delafossite ScCuO₂ (No. 166), (112̄0) surface plane, 4.8 Å film; r2SCAN; surface energy per unit area: 1.31 J/m^2
BaSr₃Zn₂ (No. 99), (110) surface plane, 11.1 Å film; BEEF-vdW (remark: doubtful: it includes the strain energy of another functional's geometry); surface energy per unit area: 0.45 J/m^2
RhPtPd₂Ga₂ (No. 26), (110) surface plane, 3.6 Å film; r2SCAN; surface energy per unit area: 1.78 J/m^2
AuAsTe (No. 12), (100) surface plane, 11.5 Å film; PET-OMAD-S (machine-learned potential); surface energy per unit area: 0.51 J/m^2
Pd₄Te (No. 114), (001) surface plane, 14.4 Å film; r2SCAN; surface energy per unit area: 1.14 J/m^2
lanthanum titanium trioxide (LaTiO₃) (No. 12), (001) surface plane, 11.7 Å film; HISS+SOC (remark: doubtful: it includes the strain energy of another functional's geometry); surface energy per unit area: 1.57 J/m^2
In3AlN3P (P3m1), (11-20) surface, 5.3 Å film; PBEsol; surface energy per unit area: 0.86 J/m^2
ThPt₂ (No. 139), (001) surface plane, 7.2 Å film; LDA (remark: doubtful: it includes the strain energy of another functional's geometry); surface energy per unit area: 1.30 J/m^2